Computed values

At the rev-vdW-DF2 level, H in place of one Cu atom in the top plane of the Cu(110) surface (H sits at the side of the vacancy, whose formation is included) (remark: metastable, as the impurity lies lower away from the site) shows a vertical position of H above the clean surface's outermost atoms of 0.11 Å, an off-centre displacement of the hydrogen atom of 1.92 Å, a H–Cu nearest-neighbour distance of 1.72 Å, a net Bader charge of H of -0.23 e and a largest host-lattice atomic displacement u_max of 0.08 Å.
At the r²SCAN level, interstitial H in amorphous In2O3 (in cells of 150 atoms) (150-atom sample no. 1) (remark: a learned potential made the glass; not checked against measurements; the RPA puts such levels lower in energy) shows a charge transition level ε(+1/-1) below the CBM using the lowest-energy site of each charge state (-1 state restricted to the hydride) of -1.60 eV.
According to r²SCAN, Y diffusion along the Σ11 (113)[1-10] symmetric tilt grain boundary in fcc Ir (remark: this method missed its lab check) has an energy penalty for substitutional occupancy by Y relative to its most stable state there of 0.56 eV and an energy of the Y–vacancy pair on the Ir lattice sites above the Y ground-state configuration there of 0.00 eV.
At the r²SCAN level, an O atom (neighbours Ga at 1.90 Å (which has 4 O), Zn at 1.96 Å (4 O), Ga at 1.97 Å (4 O), Zn at 2.12 Å (5 O); 3.67 Å from the defect) at interstitial H (charge -1; as H on metal; nearest metals Zn at 1.6 Å, Ga at 1.7 Å, Zn at 3.0 Å, Ga at 3.2 Å and In at 3.3 Å) in a-InGaZnO₄ cooled at a rate of 3 × 10¹² K/s (remark: not checked against measurements; a learned potential made the glass; usually not the lowest form at this charge; without the cell's charged background, about 0.2 eV higher per unit of positive charge; with the core hole its sign may differ) shows a ΔE_B(O 1s, initial state) with respect to the pristine-film O average of 0.08 eV and an initial-state O 1s core-level binding energy shift relative to the same atom in the defect-free structure of -0.60 eV.
According to r2SCAN+rVV10, SiMe2(NMe2)2 adsorbed on amorphous HfO2 with 6.7 F per nm² (molecularly adsorbed at 0.84 per nm²) (remark: one small patch, and a learned potential made the glass; the surface is metastable, as it has a lower form) has a q_ads (Bader, net) of 0.16 e and a vacuum-level change caused by the adsorbate of -1.40 eV.
According to DD-PBE0 on HSE06 geometries, the point defect Tc_Ge in rutile germanium oxide (charge -1, spin 1, about D2h symmetry, nucleus: Tc with 6 O at 2.00 to 2.01 Å, part of the defect and with the most spin) (remark: transition-metal guests' couplings missed their lab check; the orbital term is left out, and may be large) has an isotropic ⁹⁹Tc hyperfine coupling a of -400 MHz and a ⁹⁹Tc dipolar hyperfine constant b (A∥ = a + 2b) of 71.0 MHz.
According to HISS, C on Si's site next to Ti on Si's site in β-Si3N4 (P63/m) (net spin 0 μB at charge 0 and 1 μB at charge -1, in a metastable form at charge -1) (remark: this method missed its lab check) has a (0/−) level relative to the valence band maximum of 3.68 eV and a (0/−) level's depth below the conduction band minimum of 2.94 eV.
At the r²SCAN level, cubic GaSb (gallium(III) antimonide) (F-43m) (isotropic in-plane tensile strain, (100) orientation, out-of-plane lattice spacing optimized) shows a lowest vibrational frequency of a small supercell biaxially strained by 14% (rigid translations removed, imaginary shown as negative) of 1.43 THz.